{"formula": "CdSiN2", "sg": "P3m1", "xc": "B3LYP", "calculated Eg (direct) [eV]": 1.032}
{"formula": "monoclinic ordered Ga0.8Al0.2P0.2As0.8", "sg": "#8", "case": "+1.5% (001) biaxial strain", "xc": "GGA-PBEsol", "cell length a [Å]": 13.37, "length of lattice vector b [Å]": 4.033, "c [Å]": 9.722, "ρ [g/cm³]": 4.682, "avg. NN distance rNN [Å]": 2.427, "minimum distance from Al to its nearest neighbors [Å]": 2.459}
{"formula": "half-Heusler ScPdSb", "sg": "F-43m", "xc": "MACE-MPA-0 (machine-learned potential)", "bulk elastic modulus [GPa]": 96}
{"formula": "CdHgTe2", "sg": "P3m1", "xc": "Stillinger-Weber (force field)", "mean atomic volume [Å^3/atom]": 33.8}